Simulation summary

## orthorhombic Dy₂ZrS₅ in Pnma
HSE06 results
remark: 4f levels left out
calculated least direct gap: 2.01 eV

## tetragonal Sc₂AgSi₂(211) surface in P4/mbm
PBEsol results
surface energy: 1.50 J/m2